We ran r2SCAN+D3(BJ) on Ga3InS4 in #156 (under biaxial strain of +2% in the (0001) plane) and found that its strain normal to the (0001) plane is -1.213 %.
We ran PBE+D3(BJ) on N2PbSi in #156 (under biaxial strain of +1% in the (0001) plane) and found that its strain normal to the (0001) plane is -0.166 %.
When Ge7Si2Sn in #160 (under biaxial strain of +2% in the (0001) plane) is calculated with DFT (PBE), the strain normal to the (0001) plane is -0.765 %.
When Zr2Ti2VN5 in R-3m (-1.6% biaxial strain in the (0001) plane) is calculated with DFT (PBEsol), the strain normal to the (0001) plane is 1.357 %.
We ran DFT (PBE) on ζ′-Au5Sn (under biaxial strain of -1.5% in the (0001) plane) and found that its strain normal to the (0001) plane is 1.762 %.
We ran PBE+D3(BJ) on HfSe6TaV in #156 (under biaxial strain of +1.5% in the (0001) plane) and found that its strain normal to the (0001) plane is -0.911 %.
When MoN2Zr in #164 (under biaxial strain of -1.5% in the (0001) plane) is calculated with DFT (PBE), the strain normal to the (0001) plane is 0.744 %.
When SSeSn in #164 (under biaxial strain of -1.6% in the (0001) plane) is calculated with PBE+D3(BJ), the strain normal to the (0001) plane is 1.517 %.
When Pt4S3Se5 in #156 (under biaxial strain of -0.8% in the (0001) plane) is calculated with PBE+D3(BJ), the strain normal to the (0001) plane is 1.210 %.
We ran rev-vdW-DF2 on MoTe4W in #187 (under biaxial strain of +1.5% in the (0001) plane) and found that its strain normal to the (0001) plane is -0.770 %.
We ran PBE+D3(BJ) on NbSeTe in #156 (under biaxial strain of +0.75% in the (0001) plane) and found that its strain normal to the (0001) plane is -0.331 %.
We ran PBE+D3(BJ) on tetradymite-type Sb2SeTe2 (under biaxial strain of +0.75% in the (0001) plane) and found that its strain normal to the (0001) plane is -0.850 %.